ordered Ge0.5Sn1.5SiN4 in Pm by rev-vdW-DF2 (remark: doubtful: it includes the strain energy of another functional's geometry) → ΔH_mix relative to GeSi5N8 (Pm) and GeSn5N8 (Pm) 71.02 meV per atom